First-principles data

amorphous In-Zn-O with In:Zn = 1:2, Zn atom (bonded to 4 O; 3.40 Å from the defect) at interstitial H (charge +1; as a hydroxyl; nearest metals Zn at 2.5 Å, In at 2.6 Å, Zn at 2.6 Å, Zn at 2.6 Å and In at 3.0 Å)
functional: r2SCAN
remark: such values missed their lab check; a learned potential made the glass; includes a lasting rearrangement of the glass
C_Q(⁶⁷Zn): 19.4 MHz
EFG asymmetry parameter η: 0.16

amorphous Ga-Zn oxide (Ga:Zn = 1:1), O atom (neighbours Ga at 1.84 Å (which has 4 O), Ga at 1.93 Å (5 O), Zn at 2.12 Å (3 O), Zn at 2.23 Å (4 O); 2.57 Å from the defect) at interstitial H (charge -1; as H on metal; nearest metals Zn at 1.7 Å, Zn at 1.7 Å, Zn at 2.8 Å, Zn at 3.1 Å and Ga at 3.2 Å)
functional: HSE06 ΔSCF on r2SCAN geometries
remark: not checked against measurements; a learned potential made the glass; usually not the lowest form at this charge; without the cell's charged background, about 0.2 eV higher per unit of positive charge
O 1s chemical shift in binding energy, referenced to the average of all O sites in the defect-free film: -0.47 eV

amorphous In-Zn-O with In:Zn = 2:1, O atom (bonded to 3 In at 2.06 to 2.13 Å), defect-free, quenched sample 8
functional: LAK on r2SCAN geometries
remark: such values missed their lab check; a learned potential made the glass
NQCC C_Q for ¹⁷O: 3.48 MHz

clean Ag(111) single-crystal surface, ordered monolayer of the alcohol C8H18O (R-OH → RO* + ½ H2, R = octyl), 4.63 molecules per nm², 1 per cell
functional: BEEF-vdW on rev-vdW-DF2 geometries
remark: not checked against measurements
SAM formation energy per molecule vs the unfunctionalized surface and gas-phase precursor (negative if exothermic): -0.01 eV
WF of the uncoated surface: 4.64 eV

bixbyite In2O3 (Ia-3, cubic), Rh_In center, on the In site with 6 O neighbours at a mean 2.18 Å, net spin 2 μB at charge +2 and 1 μB at charge +1
functional: DD-r2SCAN
remark: the carrier changes its orbital on the way; such barriers missed their lab check, and real ones can be far lower
classical e⁻ capture barrier (CCD curve crossing, q_initial = +2): 0.79 eV
Marcus activation energy for electron capture by the defect in charge state +2: 1.07 eV

bare TiN (100) substrate, surface Ti atom (bonded to 5 N, and to F of the adsorbate; 0.1 Å below the adsorbate-free surface's top heavy atom; one of 2 alike) beside intact adsorbed CF2, coverage 0.86 per nm²
functional: r2SCAN ΔSCF on r2SCAN+rVV10 geometries
remark: its lab check passed, but had no case like this; its calibration, in a metal, may not carry over
BE(Ti 2p3/2) relative to the Fermi edge with single-line experimental calibration: 454.78 eV

ordered Hf0.5Zr0.5O2 (Pc, monoclinic), Ta_Hf–F_O, polar orthorhombic phase, Hf and Zr in alternate (001) planes, charge -1, spin 1/2, on the O site with 2 Hf and 2 Zr at a mean 2.19 Å, about C1 symmetry, nucleus: O with 1 Hf at 2.09 Å, 1 Ta at 2.09 Å and 1 Zr at 2.13 Å, 2.09 Å from the atom with the most spin
functional: HSE06
remark: this charge is never the stable one
p-orbital spin population in the atom's PAW sphere: 0.017 electrons

RhSi (Pnma, orthorhombic), vacancy-mediated migration of Zr, on Rh's site, paired with a vacancy of Rh, axes b < a < c
functional: PBEsol on r2SCAN geometries
remark: not checked against measurements; an upper bound; activation energies built on it missed their lab check
diffusion barrier along [010]: 2.78 eV
in-plane (001) migration barrier, upper bound: 3.01 eV
upper limit on the migration energy for diffusion in all three dimensions: 3.78 eV
highest saddle-point energy for solute jumps, relative to the most stable solute–vacancy pair: 1.28 eV